DFT results

orthorhombic CoLa2O4 / PBE0 / formation energy: -2.94 eV per atom
LiNiO6Pt2 (space group C2/m) / r²SCAN / formation energy: -0.97 eV per atom
Ni6ScZn6 (space group Immm) / r²SCAN / formation energy: -0.27 eV per atom
vanadium dioxide(M) / r2SCAN+U / formation energy: -2.46 eV per atom [observed: formation enthalpy -172 kcal/mol (298 K)]
CaF4Pd (space group I4/mcm) / r2SCAN+rVV10 / formation energy: -2.85 eV per atom
O10Rb5V3 (space group P4_12_12) / r2SCAN+U / formation energy: -2.40 eV per atom
Y3Sc2Sb3 (space group P63/mcm), no spin / r2SCAN+rVV10 / formation energy: -1.08 eV per atom
Al2GePr2 (space group Cmcm) / r²SCAN / formation energy: -0.73 eV per atom
thortveitite-type magnesium pyrophosphate / HSE / formation energy: -2.66 eV per atom
Ti3Pd (space group Pm-3n) / r²SCAN / formation energy: -0.35 eV per atom
As2DyK3S8 (space group C2/c) / r2SCAN+rVV10 / formation energy: -1.08 eV per atom
Sc11Ge10 (space group I4/mmm) / r2SCAN+rVV10 / formation energy: -0.92 eV per atom
NdMgGa (space group P-62m) / r²SCAN / formation energy: -0.56 eV per atom
Nd5AlTe4 (space group I4/m) / r2SCAN+rVV10 / formation energy: -1.46 eV per atom
Ag3BiSe4 (space group C2/m) / r2SCAN+rVV10 / formation energy: -0.19 eV per atom
Ag2CdGeSe2Te2 (space group C2) / r²SCAN / formation energy: -0.29 eV per atom